- non-crystalline SiO2 with 4.1 surface OH groups per square nanometer, reaction [C8H11O2Si]* + Ru(tmm)(CO)3 → [C8H11O2Si]Ru(tmm)(CO)2* + CO (Ru(tmm)(CO)3 = tricarbonyl(trimethylenemethane)ruthenium) at a full inhibitor layer of trimethoxy(phenyl)silane (bound by SiPh(OMe)3 + H* → SiC8H11O2* + CH4O; 2.1 per nm²), cell footprint 1.45 nm²: r2SCAN+rVV10 (remark: an unconfirmed saddle; one patch of a glass that a learned potential made; the slab has a lower form) Bader partial charge on the reacting O atom in the transition-state structure -1.40 e, Bader partial charge on the reacting Ru atom in the transition-state structure 0.88 e, Bader partial charge on the reacting C atom in the transition-state structure 1.14 e
- HOCl oxidation of the Si–H bond of the Si model cluster Si(SiH3)3–H in water, 3 extra explicit waters, c(etchant) = 1 mol/L, oxidation in one step: DLPNO-CCSD(T)/CBS//B3LYP-D4 plus ωB97M-V/SMD solvation (remark: this method missed its lab check; B3LYP-D4 and ωB97M-V disagree, so the saddle may be misplaced) Gibbs free energy barrier at 25 °C (largest rise from the reactants or any preceding minimum) 126.6 kJ/mol, log10 of the Eyring rate constant per bond (s⁻¹) at 25 °C and 1 M etchant -9.4
- HfO2/SiO2 on strained Si0.75Ge0.25(001) with the in-plane lattice constant of Si, Si atom (bonded to 4 O at 1.60 to 1.65 Å; 2.5 Å into the amorphous SiO2 from the Si0.75Ge0.25/SiO2 interface at the channel's lower face) in a stack: PBEsol ΔSCF on HSE06 geometries (remark: atoms' shifts narrowly missed their lab check; one small model of the interface; the alloy is an ordered stand-in; the frozen core made Si's shifts 12% too large in test molecules; includes this model's interface dipole) ΔE_B(Si 2p) referenced to the average line position inside the Si0.75Ge0.25 2.91 eV, initial-state contribution to the Si 2p core-level shift relative to the mean line inside the Si0.75Ge0.25 1.00 eV, final-state contribution to the Si 2p core-level shift relative to the mean line inside the Si0.75Ge0.25 1.91 eV
- single O2 molecule in an interstitial position in amorphous 5:1 Ga-Zn oxide, site next to a void, relaxing at q = 0 to triplet O2 with no O–metal bonds: HSE06 (relaxed in HSE06) (remark: a learned potential made the glass; not checked against measurements, and a related check on crystals missed; one site in one model) (-2/0) transition level below the conduction band 1.09 eV, (-1/0) acceptor level below the conduction band 1.31 eV, (-2/-1) double acceptor level below the conduction band 0.87 eV
- amorphous InGaZnO4 of low density (5.24 g/cm³), O atom (neighbours Ga at 1.84 Å (which has 3 O), Zn at 1.89 Å (4 O), Ga at 1.91 Å (4 O); 2.87 Å from the defect) at an O vacancy (charge +1; the missing O was bonded to 2 Ga and 1 Zn; nearest metals Ga at 1.6 Å, Ga at 1.8 Å, Zn at 2.0 Å, Zn at 3.1 Å and Ga at 3.7 Å): r2SCAN meta-GGA (remark: a learned potential made the glass; this form is never the stable one in HSE06) s contribution to the local spin moment in the PAW sphere 0.006 electrons, on-site p spin magnetisation within the PAW radius 0.058 electrons
- CH3CHC adsorbed on the Rh(211) surface: rev-vdW-DF2 total net Bader charge summed over the adsorbate atoms -0.34 e, adsorbate-induced work function change, one adsorbate per 1.07 nm² -0.35 eV, largest harmonic frequency of the adsorbed species 3007 1/cm
- bare anatase TiO2(101), Mo atom (in ClMoO2; bonded to 2 O and Cl, and to O of the surface) of the adsorbed product of the step MoO2Cl2 → MoO2Cl* + Cl*, coverage 0.86 per nm²: r2SCAN on r2SCAN+rVV10 geometries (remark: the product may have lower forms) ground-state QTAIM charge of Mo 2.58 e
- D022 titanium trialuminide: r2SCAN meta-GGA cell length a 3.825 Å, lattice parameter c 8.561 Å [expt.: a = 3.846, c = 8.607 Å]
- silicon (space group Fd-3m), Si-site Bi impurity at the 30-degree Shockley partial dislocation, Burgers vector 1/6⟨112⟩, line along ⟨110⟩, glide plane (111), core structure: glide set, with its core atoms paired along the line, one defect per 15.4 Å of line: r2SCAN meta-GGA (remark: this method missed its lab check) dislocation binding energy of the defect with charge +1, positive if attractive 0.33 eV
- Cu3Pt (space group Pm-3m), APB on (001), one half-crystal displaced by 1/2[110] relative to the other: PBEsol on r2SCAN geometries (remark: the same calculation in r2SCAN missed its lab check) fault energy per unit area -10.2 mJ/m²
- reaction of MoOCl4 with HI to form MoOCl3I and HCl in the gas phase: r2SCAN-D4//ωB97X-D3(BJ) (remark: the same calculation in ωB97M-V missed its lab check on activation energies) enthalpic barrier at 298 K from infinitely separated reactants along the singlet reaction path 43.3 kJ/mol
- wurtzite GaN alloyed with Sc at 33.3% of cation sites, where Sc-containing and Sc-free basal cation planes alternate, fully relaxed Ga32Sc16N48 supercell: GGA-PBEsol (remark: not checked against measurements) longitudinal acoustic velocity along c (open circuit) 7.17 km/s